| compound | symmetry | case | functional | remark | result |
|---|---|---|---|---|---|
| monoclinic HfO2 | P21/c | C on O's site next to Ti on Hf's site, in its lowest form at each charge | HSE06 | not checked against measurements | E_f(strained) − E_f(unstrained) for q = -2 at EF = E_VBM, hydrostatic ΔV/V0 = -1.5% 67 meV; E_f(strained) − E_f(unstrained) for q = -2 at EF = E_VBM, hydrostatic ΔV/V0 = +1.5% -30 meV; strain-induced shift in formation energy under -2% in-plane biaxial strain on (001), q = -2, EF = E_VBM 125 meV; strain-induced shift in formation energy under +2% in-plane biaxial strain on (001), q = -2, EF = E_VBM -71 meV; change in defect formation energy at -1% strain under uniaxial stress along [100], charge state -2, Fermi level at the VBM 88 meV; change in defect formation energy at +1% strain under uniaxial stress along [100], charge state -2, Fermi level at the VBM -81 meV |
| fluorite-type CoSi2 | Fm-3m | Sn on Co's site | PBEsol | not checked against measurements | ΔE^f (hydrostatic, ΔV/V0 = -1.5%) 366 meV; ΔE^f (hydrostatic, ΔV/V0 = +1.5%) -356 meV; change in defect formation energy at -2% biaxial strain in the (001) plane 362 meV; change in defect formation energy at +2% biaxial strain in the (001) plane -403 meV; change in defect formation energy at -1% strain under uniaxial stress along [100] 55 meV; change in defect formation energy at +1% strain under uniaxial stress along [100] -60 meV |
| δ-TiN | - | substitutional iridium on the titanium site | PBEsol | not checked against measurements | ΔE^f (hydrostatic, ΔV/V0 = -1.5%) 59 meV; ΔE^f (hydrostatic, ΔV/V0 = +1.5%) -56 meV; change in defect formation energy at -2% biaxial strain in the (001) plane 126 meV; change in defect formation energy at +2% biaxial strain in the (001) plane -119 meV; change in defect formation energy at -1% strain under uniaxial stress along [100] 26 meV; change in defect formation energy at +1% strain under uniaxial stress along [100] -26 meV |
| InGaZnO4 | P2/m | N on O's site next to Si on Ga's site, with its cations ordered, in its lowest form at each charge | HSE06 | not checked against measurements | ΔEf (q = 0) at a hydrostatic volume change ΔV/V0 = -1.5% -43 meV; ΔEf (q = 0) at a hydrostatic volume change ΔV/V0 = +1.5% 37 meV; formation enthalpy change of the defect in charge state 0 with -2% equibiaxial strain in the (001) plane -208 meV; formation enthalpy change of the defect in charge state 0 with +2% equibiaxial strain in the (001) plane 135 meV; change in defect formation energy at -1% strain under uniaxial stress along [100], charge state 0 -14 meV; change in defect formation energy at +1% strain under uniaxial stress along [100], charge state 0 12 meV |
| α-Al2O3 | R-3c, rhombohedral | hydrogen interstitial paired with the hydrogen interstitial, most stable geometry for each charge state | HSE06 | not checked against measurements | ΔEf (q = 0) at a hydrostatic volume change ΔV/V0 = -1.5% 114 meV; ΔEf (q = 0) at a hydrostatic volume change ΔV/V0 = +1.5% -111 meV; formation enthalpy change of the defect in charge state 0 with -2% equibiaxial strain in the (001) plane 302 meV; formation enthalpy change of the defect in charge state 0 with +2% equibiaxial strain in the (001) plane -285 meV; ΔE_form (-1% strain, uniaxial stress ∥ [100], q = 0, most stable orientation) 47 meV; ΔE_form (+1% strain, uniaxial stress ∥ [100], q = 0, most stable orientation) -56 meV |
| cubic In2O3 | - | substitutional vanadium on the indium site, most stable geometry for each charge state | HSE06 | the supercell may bias an open shell's anisotropy; not checked against measurements | ΔEf (q = 0) at a hydrostatic volume change ΔV/V0 = -1.5% -116 meV; ΔEf (q = 0) at a hydrostatic volume change ΔV/V0 = +1.5% 111 meV; formation energy relative to the unstrained crystal at -2% biaxial strain in the (001) plane, most stable orientation, defect charge 0 -162 meV; formation energy relative to the unstrained crystal at +2% biaxial strain in the (001) plane, most stable orientation, defect charge 0 146 meV; ΔE_form (-1% strain, uniaxial stress ∥ [110], q = 0, most stable orientation) -27 meV; ΔE_form (+1% strain, uniaxial stress ∥ [110], q = 0, most stable orientation) 24 meV |
| β-Ga2O3 | C2/m | Sn on Ga's site, in its lowest form at each charge | HSE06 | not checked against measurements | E_f(strained) − E_f(unstrained) for q = +1 at EF = E_VBM, hydrostatic ΔV/V0 = -1.5% 107 meV; E_f(strained) − E_f(unstrained) for q = +1 at EF = E_VBM, hydrostatic ΔV/V0 = +1.5% -104 meV; strain-induced shift in formation energy under -2% in-plane biaxial strain on (001), q = +1, EF = E_VBM 198 meV; strain-induced shift in formation energy under +2% in-plane biaxial strain on (001), q = +1, EF = E_VBM -98 meV; change in defect formation energy at -1% strain under uniaxial stress along [100], charge state +1, Fermi level at the VBM 14 meV; change in defect formation energy at +1% strain under uniaxial stress along [100], charge state +1, Fermi level at the VBM -13 meV |
| wurtzite AlN | P63mc | C on N's site, in its lowest form at each charge | HSE06 | not checked against measurements | ΔEf (q = 0) at a hydrostatic volume change ΔV/V0 = -1.5% 77 meV; ΔEf (q = 0) at a hydrostatic volume change ΔV/V0 = +1.5% -76 meV; formation enthalpy change of the defect in charge state 0 with -2% equibiaxial strain in the (001) plane 171 meV; formation enthalpy change of the defect in charge state 0 with +2% equibiaxial strain in the (001) plane -270 meV; ΔE_form (-1% strain, uniaxial stress ∥ [100], q = 0, most stable orientation) 38 meV; ΔE_form (+1% strain, uniaxial stress ∥ [100], q = 0, most stable orientation) -52 meV |
| monoclinic ZrO2 | P21/c | interstitial H next to interstitial H, in its lowest form at each charge | HSE06 | the pair may not be bound; not checked against measurements | E_f(strained) − E_f(unstrained) for q = +2 at EF = E_VBM, hydrostatic ΔV/V0 = -1.5% 12 meV; E_f(strained) − E_f(unstrained) for q = +2 at EF = E_VBM, hydrostatic ΔV/V0 = +1.5% -65 meV; strain-induced shift in formation energy under -2% in-plane biaxial strain on (001), q = +2, EF = E_VBM 84 meV; strain-induced shift in formation energy under +2% in-plane biaxial strain on (001), q = +2, EF = E_VBM -146 meV; change in defect formation energy at -1% strain under uniaxial stress along [100], charge state +2, Fermi level at the VBM -50 meV; change in defect formation energy at +1% strain under uniaxial stress along [100], charge state +2, Fermi level at the VBM 34 meV |
| wurtzite GaN | - | hydrogen interstitial paired with substitutional boron on the gallium site, most stable geometry for each charge state | HSE06 | not checked against measurements | E_f(strained) − E_f(unstrained) for q = +1 at EF = E_VBM, hydrostatic ΔV/V0 = -1.5% -91 meV; E_f(strained) − E_f(unstrained) for q = +1 at EF = E_VBM, hydrostatic ΔV/V0 = +1.5% 84 meV; strain-induced shift in formation energy under -2% in-plane biaxial strain on (001), q = +1, EF = E_VBM -36 meV; strain-induced shift in formation energy under +2% in-plane biaxial strain on (001), q = +1, EF = E_VBM 113 meV; formation enthalpy change of the defect in charge state +1 with uniaxial loading along [100] to -1% strain, preferred orientation, Fermi energy at the valence-band edge -49 meV; formation enthalpy change of the defect in charge state +1 with uniaxial loading along [100] to +1% strain, preferred orientation, Fermi energy at the valence-band edge -9 meV |
| cubic Y2O3 | Ia-3 | interstitial O, in its lowest form at each charge | HSE06 | not checked against measurements | E_f(strained) − E_f(unstrained) for q = -2 at EF = E_VBM, hydrostatic ΔV/V0 = -1.5% 158 meV; E_f(strained) − E_f(unstrained) for q = -2 at EF = E_VBM, hydrostatic ΔV/V0 = +1.5% -156 meV; formation energy shift for q = -2 at EF = EV under -2% in-plane biaxial strain on (001), energetically preferred orientation 177 meV; formation energy shift for q = -2 at EF = EV under +2% in-plane biaxial strain on (001), energetically preferred orientation -297 meV; formation enthalpy change of the defect in charge state -2 with uniaxial loading along [110] to -1% strain, preferred orientation, Fermi energy at the valence-band edge 20 meV; formation enthalpy change of the defect in charge state -2 with uniaxial loading along [110] to +1% strain, preferred orientation, Fermi energy at the valence-band edge -71 meV |
| rock salt TiC | Fm-3m, cubic | substitutional cobalt on the titanium site | PBEsol | not checked against measurements | ΔE^f (hydrostatic, ΔV/V0 = -1.5%) -98 meV; ΔE^f (hydrostatic, ΔV/V0 = +1.5%) 93 meV; change in defect formation energy at -2% biaxial strain in the (001) plane -223 meV; change in defect formation energy at +2% biaxial strain in the (001) plane 175 meV; change in defect formation energy at -1% strain under uniaxial stress along [100] -43 meV; change in defect formation energy at +1% strain under uniaxial stress along [100] 38 meV |